{"compound": "hydroxylated anatase TiO2(001), with 4.7 terminal OH per nm²", "system": "Hf atom (bonded to 4 N, and to 2 O of the surface) of intact adsorbed Hf(NMe2)4, coverage 0.78 per nm²", "method": "PBEsol ΔSCF on r2SCAN+rVV10 geometries", "remark": "not checked against measurements; the real surface's full reconstruction is left out; at best metastable, as a reacted form is lower; less sure for a transition metal in a compound", "Hf 4f7/2 core-level binding energy shift relative to hafnium bonded to 4 nitrogen atoms in gas-phase tetrakis(dimethylamido)hafnium [eV]": 1.12}
{"compound": "titanium aluminide", "space_group": "No. 123", "system": "L10 structure, in tension along [101], other stresses relaxed", "method": "r²SCAN", "remark": "run without spin, though a magnetic state lies lower at the highest stress", "transverse strain along [010] at 1% tensile strain [%]": -0.5, "transverse strain along [010] at 2.5% tensile strain [%]": -1.4, "transverse strain along [010] at 5% tensile strain [%]": -3.2, "transverse strain along [010] at 7.5% tensile strain [%]": -4.8, "transverse strain along [010] at 10% tensile strain [%]": -6.3, "transverse strain along [010] at 12.5% tensile strain [%]": -8.0}
{"compound": "a-GaZnO (Ga:Zn = 1:5)", "system": "H atom (of a hydroxyl; nearest O at 0.970 and 2.14 Å; its O has Zn at 1.98 Å (which has 4 O), Ga at 2.04 Å (5 O)) at interstitial H (charge -1; as a hydroxyl; nearest metals Zn at 2.4 Å, Zn at 2.4 Å, Zn at 2.5 Å, Ga at 2.6 Å and Zn at 2.8 Å)", "method": "r²SCAN", "remark": "such values missed their lab check, which had only other elements; a learned potential made the glass; metals trap two of the electrons, and in HSE06 such forms are almost never as stable as charge +1", "quadrupolar coupling C_Q(²H) [MHz]": 0.282, "η_Q": 0.04}
{"compound": "aqueous cleavage of the Si-O bond of Si(OH)3-OPO(OH)2 (a cluster model of phosphosilicate glass) by HF with HCl", "system": "3 further explicit waters, etchant at 1 mol/L, its parts already together, associative path", "method": "ωB97M-V/SMD//B3LYP-D4", "remark": "this method missed its lab check", "reactant-complex free energy at 25 °C, referenced to the free reactants [kJ/mol]": -11.6, "Gibbs free energy of the first transition state (Si-F bond formation and H transfer) relative to the separated reactants at 25 °C [kJ/mol]": 28.2, "Gibbs energy of the addition intermediate at 25 °C measured from the isolated reactants [kJ/mol]": -23.7, "ΔG_TS2 relative to the free reactants (Si-O breaking, T = 25 °C) [kJ/mol]": -8.7, "G_rel of the product complex (25 °C, reference: infinitely separated reactants) [kJ/mol]": -30.6}